{"compound": "tilasite (CaMg(AsO4)F)", "system": "lithium atom occupying a magnesium lattice site (LiMg)", "method": "r²SCAN with HSE06 band edges", "remark": "further charges may be stable", "zero-phonon line energy E_ZPL for capture of an electron by the defect with charge 0 [eV]": 4.55, "lattice reorganization energy λ (e⁻ capture, initial q = 0) [eV]": 1.67, "average phonon energy for electron capture in charge state 0 [meV]": 60, "Huang–Rhys factor (lower bound) for electron capture in the 0 charge state": 28.0, "classical nonradiative multiphonon (NMP) barrier for electron capture in charge state 0 [eV]": 1.24, "photoluminescence peak energy for radiative recombination of a conduction-band electron with the defect in charge state 0 [eV]": 2.88}
{"compound": "CsLaP4O12", "space_group": "P21", "system": "(100) surface, ending in O over half a plane of O and PO", "method": "DFT (r2SCAN)", "filled surface-state level above E_v [eV]": 0.90, "surface LUMO depth below the bulk conduction band minimum [eV]": 0.63, "mean in-plane tensile surface stress [N/m]": 0.6}
{"compound": "NiRh2S4", "space_group": "Fd-3m", "system": "S migration by the vacancy mechanism, path: the easiest", "method": "r²SCAN on a learned potential's paths", "migration energy barrier [eV]": 0.93}
{"compound": "delta-SrSiO3", "system": "silicon monovacancy (VSi), 2i position, fractional coordinates 0.38, 0.66, 0.71", "method": "r²SCAN with HSE06 band edges", "remark": "further charges may be stable", "ε(2+/+) − E_v [eV]": 0.71, "E_c − ε(2+/+) [eV]": 5.48, "ε(+/0) − E_v [eV]": 1.63, "E_c − ε(+/0) [eV]": 4.56, "ε(0/−) − E_v [eV]": 1.72, "E_c − ε(0/−) [eV]": 4.47}
{"compound": "KBi4F13", "space_group": "I-4", "system": "barium atom occupying a potassium lattice site (BaK)", "method": "r²SCAN with HSE06 band edges", "unpaired electron number in the q = +1 state": 0.00, "unpaired electron number in the q = 0 state": 1, "unpaired electron number in the q = -1 state": 0.00}
{"compound": "Cu2CdGeTeSe3", "space_group": "Cm", "system": "(20-1) slab, CdSe2-terminated, with Ge beneath, from the bulk band edges", "method": "r²SCAN+rVV10", "electron affinity χ [eV]": 5.15}
{"compound": "Sr2BN2F", "space_group": "Pnma", "system": "antisite boron on the nitrogen sublattice (BN), 4c (0.32, 0.25, 0.73)", "method": "hybrid DFT (HSE06)", "ε(2+/+) − E_v [eV]": 0.63, "E_c − ε(2+/+) [eV]": 3.11, "ε(+/0) − E_v [eV]": 0.77, "E_c − ε(+/0) [eV]": 2.97, "ε(0/−) − E_v [eV]": 2.37, "E_c − ε(0/−) [eV]": 1.37}
{"compound": "BaTi2O5", "space_group": "Pnma", "system": "C on O's site, site 4c at 0.33 0.25 0.07", "method": "r²SCAN with HSE06 band edges", "remark": "further charges may be stable", "ε(4+/3+) − E_v [eV]": 2.18, "E_c − ε(4+/3+) [eV]": 2.36, "ε(3+/2+) − E_v [eV]": 2.51, "E_c − ε(3+/2+) [eV]": 2.03, "ε(2+/−) − E_v [eV]": 3.04, "E_c − ε(2+/−) [eV]": 1.50}
{"compound": "V1−xFex (x = 0.25)", "space_group": "Im-3m", "system": "disordered solid solution", "method": "DFT (r2SCAN)", "mean nearest-neighbour V–V distance [Å]": 2.56, "average V–Fe bond length [Å]": 2.53, "mean nearest-neighbour Fe–Fe distance [Å]": 2.54}
{"compound": "La3NiSi3", "space_group": "Imm2", "system": "(001) slab, La-terminated, with Si and Ni beneath", "method": "DFT (r2SCAN)", "work function [eV]": 2.45}
{"compound": "EuNi2Si2", "space_group": "I4/mmm", "method": "DFT (r2SCAN)", "shortest Ni–Si bond length [Å]": 2.30, "shortest Eu–Si bond length [Å]": 3.11}
{"compound": "Ca3SiO", "space_group": "Imma", "system": "antisite oxygen on the silicon sublattice (OSi)", "method": "r²SCAN with HSE06 band edges", "remark": "further charges may be stable", "ZPL (h⁺ capture at q = 0) [eV]": 0.33, "Franck–Condon shift for hole capture at charge 0 [eV]": 0.28, "average phonon energy ⟨ħω⟩ for hole trapping at a defect of charge 0 [meV]": 37, "lower-bound Huang-Rhys factor for capture of a hole by the defect with charge 0": 7.6, "classical NMP hole-capture barrier (initial charge state 0) [eV]": 0.00}